{"compound": "a shorted capacitor of tetragonal (P4mm) BaTiO3 (001) between Ag(001) electrodes", "system": "16 cation planes thick, ending in TiO2 below and BaO above, fcc Ag strained to fit the film, abrupt single-domain model, polarized toward the top interface, reached by spontaneous reversal from the opposite polarity", "method": "r2SCAN+rVV10", "remark": "not checked against measurements; carriers spilled into the film in r2SCAN+rVV10, so barriers and fields reflect a pinned band edge, not the interface", "normal component of the electric field within the film (negative if directed against the polarisation) [MV/cm]": 0.1}
{"compound": "surface reaction HCl* + O* → OH* + Cl* on the Si-terminated TaSi2(10-12) surface", "method": "harmonic transition-state theory on optB88-vdW//rev-vdW-DF2", "remark": "the same calculation in rev-vdW-DF2 missed its lab check on barriers; the surface itself rearranges", "200 °C forward rate constant per site at unit coverages, log10(k/s⁻¹)": 9.0, "300 °C forward rate constant per site at unit coverages, log10(k/s⁻¹)": 9.3, "400 °C forward rate constant per site at unit coverages, log10(k/s⁻¹)": 9.6, "log10 kb (s⁻¹ per site, unit coverages) at 300 °C": 6.6}
{"compound": "clean Ru(0001) surface", "system": "tetrakis(dimethylamido)hafnium adsorbed on a full inhibitor layer of acetic acid (bound by AcOH → C2H3O2* + ½ H2; 7.6 per nm²), less one molecule per cell,, lateral cell area: 1.57 nm²", "method": "transition-state theory on optB88-vdW//r2SCAN+rVV10", "remark": "not checked against measurements; with estimated vibrations", "150 °C rate constant for desorption as the intact molecule, as log10(k/s⁻¹)": 11.0, "250 °C rate constant for desorption as the intact molecule, as log10(k/s⁻¹)": 12.6}
{"compound": "In adatom on free-standing O-doped 1H-MoS2 monolayer (one upper-face S replaced by O)", "method": "HSE06+rVV10 on r2SCAN+rVV10 geometries", "remark": "not checked against measurements", "penetration barrier from above, relative to the landing site [eV]": 6.18, "Ea for penetration of the sheet from below, from the landing site [eV]": 5.76}
{"compound": "monoclinic hafnium oxide", "system": "substitutional iron on the hafnium site (Fe(Hf)), 1 × 10^20 defects per cm^3, each with charge -1 and 5 unpaired electrons, no scattering by free carriers, mean over crystal directions", "method": "PBEsol (partly with r2SCAN force constants) + T-matrix and Boltzmann transport", "remark": "the same calculation in r2SCAN missed its lab check on dopants that give free carriers; the defect's scattering is probably a little low; leaves out scattering by the defect's spin or reorientation; the host's anharmonic force constants fit less well than usual", "relative reduction in κph (300 K) [%]": 11, "increase in thermal resistivity at room temperature [m K/kW]": 9.6}
{"compound": "Rh(acac)(CO)2 adsorbed on Rh(111) precovered with 3.8 NH per nm²", "system": "1.57 nm² cell, acac: acetylacetonate", "method": "rev-vdW-DF2", "remark": "this method missed its lab check on clean surfaces", "binding energy to the surface (negative if bound) [eV]": -2.84, "weakening of adsorption relative to the clean surface (positive if weaker) [eV]": 0.44}
{"compound": "pair of neutral La and Bi atoms in vacuum", "system": "lowest electronic state found, relative to the separated-atom limit", "method": "scalar-relativistic r2SCAN", "remark": "not checked against measurements; r2SCAN's free La atom has a configuration that isn't the lowest in CCSD(T); lacks spin-orbit coupling, which matters here", "interaction energy at a separation of 1.2 Å [eV]": 175.6, "interaction energy at a separation of 1.3 Å [eV]": 121.0, "interaction energy at a separation of 1.4 Å [eV]": 84.51, "interaction energy at a separation of 1.5 Å [eV]": 59.27, "interaction energy at a separation of 1.6 Å [eV]": 41.35, "interaction energy at a separation of 1.8 Å [eV]": 19.41}
{"compound": "amorphous In-Ga-Zn-O (In:Ga:Zn = 3:1:2)", "system": "Zn atom (bonded to 4 O; 3.62 Å from the defect) at interstitial H (charge +1; as a hydroxyl; nearest metals Zn at 2.4 Å, In at 2.7 Å, In at 2.7 Å, In at 2.7 Å and Ga at 3.4 Å)", "method": "LAK on r2SCAN geometries", "remark": "such values missed their lab check; a learned potential made the glass", "C_Q (e²qQ/h) of ⁶⁷Zn [MHz]": 20.2}
{"compound": "α-cristobalite SiO2(101) with 4.9 single silanols per nm²", "system": "C atom (in C3H9O3Si; bonded to 3 H and O; one of 3 alike) of the adsorbed product of the step O-H* + SiPh(OMe)3 → O-Si(OMe)3* + C6H6, coverage 0.61 per nm²", "method": "r2SCAN ΔSCF on r2SCAN+rVV10 geometries", "remark": "its lab check passed, but had no case like this; the product may have lower forms", "carbon 1s ionisation energy referred to the adsorbate-free surface's vacuum level after calibration against a single measured line [eV]": 292.42}
{"compound": "the reaction WOCl4* + SiCl3* → WOCl3* + SiCl4* on Si-terminated tetragonal WSi2(112)", "method": "rev-vdW-DF2", "remark": "this method puts whole depositions too far uphill; the surface itself rearranges", "reaction energy E_rxn, non-interacting separate adsorbates [eV]": 0.33}
{"compound": "RuF2(NH2)⁺ + F + 2e⁻ channel in electron ionization of gaseous RuF3(NH2)", "method": "B2GP-PLYP-D3(BJ)//ωB97X-D3(BJ)", "remark": "not checked against measurements; a ground state's spin is unsure; spin-contaminated", "thermochemical threshold at 0 K [eV]": 12.50}
{"compound": "anatase TiO2:Bi,Ta (1 Bi and 1 Ta at Ti sites, 8-formula-unit cell)", "system": "stress-free P1 structure, lowest-energy arrangement identified", "method": "r2SCAN+rVV10", "remark": "not checked against measurements", "maximum atomic displacement of O relative to its ideal position [Å]": 0.70}